CuGaF6 in R-3 by r2SCAN shifted to the HSE06 gap -> direct absorption edge (α = 1 μm⁻¹) 3.95 eV, calculated onset–gap separation (E_onset − E_gap) 0.05 eV, direct absorption edge (α = 10 μm⁻¹) 4.07 eV, α at 589 nm (direct transitions only) 0.00 per μm, limiting efficiency of a 0.5-micrometre-thick solar cell based on the direct absorption spectrum 0.1 %
monoclinic trichlorosulfonium tetrachloroaluminate in #7 by r2SCAN+rVV10 shifted to the HSE06 gap -> direct absorption edge (α = 1 μm⁻¹) 4.09 eV, calculated onset–gap separation (E_onset − E_gap) 0.02 eV, direct absorption edge (α = 10 μm⁻¹) 4.23 eV, α at 589 nm (direct transitions only) 0.00 per μm, limiting efficiency of a 0.5-micrometre-thick solar cell based on the direct absorption spectrum 0.0 %
orthorhombic CsVO6S in #57 by r2SCAN shifted to the HSE06 gap -> direct absorption edge (α = 1 μm⁻¹) 3.57 eV, calculated onset–gap separation (E_onset − E_gap) 0.22 eV, direct absorption edge (α = 10 μm⁻¹) 3.97 eV, α at 589 nm (direct transitions only) 0.00 per μm, limiting efficiency of a 0.5-micrometre-thick solar cell based on the direct absorption spectrum 0.9 %
triclinic Mn2BiRbCl8 in #2 by r2SCAN+U+rVV10 shifted to the HSE06 gap -> direct absorption edge (α = 1 μm⁻¹) 4.09 eV, calculated onset–gap separation (E_onset − E_gap) 0.02 eV, direct absorption edge (α = 10 μm⁻¹) 4.42 eV, α at 589 nm (direct transitions only) 0.00 per μm, limiting efficiency of a 0.5-micrometre-thick solar cell based on the direct absorption spectrum 0.0 %
RbNaMoO4 in P21/m by r2SCAN shifted to the HSE06 gap -> direct absorption edge (α = 1 μm⁻¹) 6.12 eV, calculated onset–gap separation (E_onset − E_gap) 0.08 eV, direct absorption edge (α = 10 μm⁻¹) 6.18 eV, α at 589 nm (direct transitions only) 0.00 per μm, limiting efficiency of a 0.5-micrometre-thick solar cell based on the direct absorption spectrum 0.0 %
LiPaBr6 in C2 by r2SCAN+rVV10 shifted to the HSE06 gap -> direct absorption edge (α = 1 μm⁻¹) 3.57 eV, calculated onset–gap separation (E_onset − E_gap) 0.29 eV, direct absorption edge (α = 10 μm⁻¹) 3.68 eV, α at 589 nm (direct transitions only) 0.00 per μm, limiting efficiency of a 0.5-micrometre-thick solar cell based on the direct absorption spectrum 1.1 %
rhombohedral Ga2RaBr6 in #146 by r2SCAN+rVV10 shifted to the HSE06 gap -> direct absorption edge (α = 1 μm⁻¹) 4.22 eV, calculated onset–gap separation (E_onset − E_gap) 0.01 eV, direct absorption edge (α = 10 μm⁻¹) 4.43 eV, α at 589 nm (direct transitions only) 0.00 per μm, limiting efficiency of a 0.5-micrometre-thick solar cell based on the direct absorption spectrum 0.0 %
monoclinic C4H9ClN2 in #15 by r2SCAN+rVV10 shifted to the HSE06 gap -> direct absorption edge (α = 1 μm⁻¹) 5.79 eV, calculated onset–gap separation (E_onset − E_gap) 0.10 eV, direct absorption edge (α = 10 μm⁻¹) 6.35 eV, α at 589 nm (direct transitions only) 0.00 per μm, limiting efficiency of a 0.5-micrometre-thick solar cell based on the direct absorption spectrum 0.0 %